DFT results

| compound | space group | system | functional | computed width of the largest electronic gap close to EF [eV] | computed E_gap (HOMO-LUMO) [eV] |
|---|---|---|---|---|---|
| orthorhombic AsGa6N3P2 | C222, #21 | sulfur atom occupying a phosphorus lattice site (S_P), substituted fraction x = 1/4 | hybrid DFT (HSE06) | 1.270 | 0.000 |